Computed values

| crystal | space group | case | method | result |
|---|---|---|---|---|
| ordered GaP0.5Sb0.5 | #156 | - | DFT-LDA | average DOS within approximately ±0.2 eV of the Fermi level 0.056 states/eV per atom |
| SnHfO4 | #65 | (010) facet, 3.4 Å thick film | DFT-LDA | vacuum work function 6.10 eV |
| TiAl (titanium aluminide) | #129 | (100) facet, 5.6 Å thick film | DFT (PBEsol) | specific surface energy 1.66 J/m2 |
| Ga3AlP4 | Amm2 | In substituting for Ga (site 2 of 2), 1 in 12 | PBE+D3(BJ) | calculated width of the largest electronic gap close to EF 1.454 eV; calculated occupied-unoccupied gap 1.454 eV |